crystal	case	method	remark	kB T² d ln k/dT for the reaction from the adsorbed state at 400 °C [eV]	lg(A/s⁻¹) for the forward reaction of the adsorbed reactant, T = 400 °C	common logarithm of the forward reaction rate coefficient (per second, from the adsorbed state) at 400 °C	lg(k_rev/s⁻¹), T = 400 °C	log10 of the forward rate per site in s⁻¹ at 400 °C, ignoring the reverse reaction
bare Pt(111)	reaction MoCl5 → MoCl4* + Cl* at a full inhibitor layer of butylphosphonic acid (bound by BuPO3H2 → PC4H10O3* + ½ H2; 4.8 per nm²), less one molecule per cell,, 1.67 nm² cell, gas at 10 Pa	transition-state theory on r²SCAN+rVV10	not checked against measurements; the reference layer relaxed to a lower form; with estimated vibrations	0.73	13.2	7.7	6.2	4.1